Calculated properties

## Si0.5Ge0.5(100)-(2×1), with one Cl on each dimer atom versus amorphous SiO2 with 4.1 OH per nm², initial uptake of AsH3 with no inhibitor, precursor at 10 Pa
transition-state theory on ωB97M-V//r2SCAN+rVV10 (no better than guessing on published processes) results
remark: r2SCAN+rVV10 missed its lab check on sticking probabilities; first steps on ideal surfaces, not a film's selectivity; one patch of a glass that a learned potential made; the limits are for a further step that takes 1 s or no time; the slab has a lower form; this approach missed its lab check on selectivity
lower limit of log10 of the uptake rate on Cl-terminated SiGe over that on SiO2 (400 °C): 7.1
lower limit of log10 of the uptake rate on Cl-terminated SiGe over that on SiO2 (500 °C): 6.2
lower limit of log10 of the uptake rate on Cl-terminated SiGe over that on SiO2 (600 °C): 5.4
upper limit of log10 of the uptake rate on Cl-terminated SiGe over that on SiO2 (400 °C): 10.4
upper limit of log10 of the uptake rate on Cl-terminated SiGe over that on SiO2 (500 °C): 9.0
upper limit of log10 of the uptake rate on Cl-terminated SiGe over that on SiO2 (600 °C): 8.0